Compound; Method; Remark; Vacancy-mediated migration barrier of substitutional Ni on Rh sites, as an Ni–vacancy pair [eV]
transgranular (lattice) diffusion of Ni in fcc Rh; RPBE; the same calculation in r2SCAN missed its lab check; 1.52